Calculations on the gas-phase addition MoO2Br2 + HCOOH → MoO(HCOO)(OH)Br2 with ωB97X-D3(BJ) yield a Hirshfeld charge on the Mo in the first reactant of 0.83 e, a H-O distance (reacting bond in the second reactant) of 0.97 Å and a H-O Mayer bond order (reacting bond in the second reactant) of 0.95.